Task: estimate the rev-vdW-DF2 result for a 2-atom tantalum cluster adsorbed on the α-cristobalite SiO2(101) surface bearing 2.4 trimethylsiloxy and 2.4 OH groups per nm² (lowest total energy among the structures sampled, no cluster-surface reaction) (remark: the same calculation in r2SCAN+rVV10 missed its lab check; an atom lies within the surface; may include a change of the surface itself; rests on an intact structure that is metastable against reacting with the surface; the flat form isn't level).
Answer: island binding energy per atom with respect to well-separated adatoms (> 0 if bound) 2.50 eV and adatom detachment energy (one atom, final state an isolated adatom) 5.00 eV

Task: estimate the r²SCAN+rVV10 result for In_6 supported on CH3-passivated Si(111), every top-layer Si atom capped by a single CH3 (lowest total energy among the structures sampled, no cluster-surface reaction) (remark: this method missed its lab check).
Answer: island binding energy per atom with respect to well-separated adatoms (> 0 if bound) 1.42 eV, adatom detachment energy (one atom, final state an isolated adatom) 2.25 eV, cohesive energy per atom of the adsorbed cluster, including its bonding to the surface, vs. free atoms (positive = bound) 1.70 eV, fragmentation energy into adsorbed clusters of 4 and 2 atoms 2.60 eV and fragmentation energy into adsorbed clusters of 3 and 3 atoms 3.10 eV